PET-MAD-S 1.6 (machine-learned potential) predicts that VNiAs in Pnma (+3% uniaxial strain along [100], other dimensions held) has an energy relative to the unstrained cell of 8.121 meV/atom and a uniaxial stress, positive in tension of 6.693 GPa.
MACE-MPA-0 (machine-learned potential) gives MoPdNi₂Ge₂ in P4mm (+3.6% shear strain between [110] and [001]) an energy relative to the unstrained cell of 3.489 meV/atom and a shear stress of 2.266 GPa.
MACE-MPA-0 (machine-learned potential) gives SrCu₂O₂ in I4₁/amd (-2% biaxial strain in the (100) plane) an energy relative to the unstrained cell of 6.409 meV/atom and a mean in-plane stress, positive in tension of -3.542 GPa.
GGA-PBEsol predicts that InGeP in P3m1 (-0.75% biaxial strain in the (0001) plane) has an energy relative to the unstrained cell of 1.314 meV/atom and a mean in-plane stress, positive in tension of -1.062 GPa.
SevenNet-0 (machine-learned potential) gives Cd₃Hg₂S₃Te₂ in I4̄m2 (+1.2% uniaxial strain along [001]) an energy relative to the unstrained cell of 0.295 meV/atom and a uniaxial stress, positive in tension of 0.266 GPa.
GGA-PBEsol predicts that In3Ga3P5As in P3m1 (-1% uniaxial strain along [1-100]) has an energy relative to the unstrained cell of 0.775 meV/atom and a uniaxial stress, positive in tension of -1.015 GPa.
rev-vdW-DF2 gives CuC₂N₃ in Cmcm (+1% uniaxial strain along [001]) an energy relative to the unstrained cell of 0.251 meV/atom and a uniaxial stress, positive in tension of 0.803 GPa.
MACE-MPA-0 (machine-learned potential) predicts that Sr3Ru2O7 in I4/mmm (+1% biaxial strain in the (110) plane) has an energy relative to the unstrained cell of 1.733 meV/atom and a mean in-plane stress, positive in tension of 2.044 GPa.
PET-OMat-S (machine-learned potential) predicts that PdSn₃ in Cmce (+3% biaxial strain in the (100) plane, other dimensions held) has an energy relative to the unstrained cell of 18.46 meV/atom and a mean in-plane stress, positive in tension of 3.734 GPa.
r2SCAN+D3(BJ) predicts that N in P6₃/mmc (+2% biaxial strain in the (0001) plane, other dimensions held) has an energy relative to the unstrained cell of -1.367 meV/atom and a mean in-plane stress, positive in tension of 0.155 GPa.
MACE-MPA-0 (machine-learned potential) predicts that CdSr₂RhO₅ in Immm (-2.25% biaxial strain in the (001) plane, other dimensions held) has an energy relative to the unstrained cell of 11.14 meV/atom and a mean in-plane stress, positive in tension of -5.831 GPa.
GGA-PBEsol predicts that Ga₂ScAl₃N₄P₂ in Cm (-1% biaxial strain in the (001) plane) has an energy relative to the unstrained cell of 2.000 meV/atom and a mean in-plane stress, positive in tension of -2.190 GPa.
GGA-PBEsol predicts that Cu₃Pd₃In₂SnSb in Pm (+1% biaxial strain in the (001) plane) (remark: doubtful) has an energy relative to the unstrained cell of 1.854 meV/atom.
PET-OMat-S (machine-learned potential) predicts that Y2NiAl4Ge2 in I4/mmm (-3.6% biaxial strain in the (110) plane, other dimensions held) has an energy relative to the unstrained cell of 36.72 meV/atom and a mean in-plane stress, positive in tension of -9.732 GPa.
r²SCAN predicts that Ir₇RhNi₂ in P3m1 (+3% uniaxial strain along [0001], other dimensions held) has an energy relative to the unstrained cell of 18.78 meV/atom and a uniaxial stress, positive in tension of 14.01 GPa.
MACE-MPA-0 (machine-learned potential) predicts that Ba₂Pt₄GeSb₃ in P4̄m2 (+0.8% biaxial strain in the (110) plane) has an energy relative to the unstrained cell of 0.801 meV/atom and a mean in-plane stress, positive in tension of 0.665 GPa.